PtAlSe in P21/c, monoclinic by DFT (r2SCAN) → density ρ 8.90 g cm⁻³, cohesive energy per atom 4.70 eV per atom
PbSn2GeS4 in Cm, monoclinic by DFT (r2SCAN) → density ρ 5.14 g cm⁻³, cohesive energy per atom 3.58 eV per atom
RbBr3 in I4/mcm, tetragonal by DFT (r2SCAN) → density ρ 3.56 g cm⁻³, formation energy ΔEcp relative to the most competing phases 34 meV atom⁻¹, cohesive energy per atom 2.22 eV per atom
Sc2Ru in I4/mmm, tetragonal by DFT (PBEsol) → density ρ 5.50 g cm⁻³, density of states at the Fermi level 0.24 per eV per atom
Ti6NbMo in R-3m, rhombohedral by DFT (r2SCAN) → density ρ 5.81 g cm⁻³, formation energy ΔEcp relative to the most competing phases 80 meV atom⁻¹, cohesive energy per atom 4.98 eV per atom, density of states at the Fermi level 1.42 per eV per atom
PdBi2 in Fm-3m, cubic by r²SCAN+rVV10 → density ρ 11.22 g cm⁻³, formation energy ΔEcp relative to the most competing phases -18 meV atom⁻¹, cohesive energy per atom 3.40 eV per atom, density of states at the Fermi level 0.34 per eV per atom; vs observed: PdBi2 (α, C2/m): density = 11.65 g/cm³ (X-ray density)
alpha-ZrNBr by DFT (r2SCAN) → density ρ 4.57 g cm⁻³, formation energy ΔEcp relative to the most competing phases 21 meV atom⁻¹, cohesive energy per atom 5.82 eV per atom
Li2BaCdSb2 in P3m1, trigonal by DFT (r2SCAN) → density ρ 5.16 g cm⁻³, cohesive energy per atom 2.74 eV per atom
LiCdInS2 in P3m1, trigonal by DFT (PBEsol) → density ρ 4.34 g cm⁻³
Sc2InN in P63/mmc, hexagonal by r²SCAN+rVV10 → density ρ 5.35 g cm⁻³, formation energy ΔEcp relative to the most competing phases 42 meV atom⁻¹, cohesive energy per atom 5.34 eV per atom, density of states at the Fermi level 0.54 per eV per atom
VCr2C2 in Cmcm, orthorhombic by DFT (r2SCAN) → density ρ 6.18 g cm⁻³, formation energy ΔEcp relative to the most competing phases 78 meV atom⁻¹, density of states at the Fermi level 0.60 per eV per atom
Zn2GaSbO6 in R3, rhombohedral by DFT (r2SCAN) → density ρ 6.66 g cm⁻³, formation energy ΔEcp relative to the most competing phases 42 meV atom⁻¹, cohesive energy per atom 4.25 eV per atom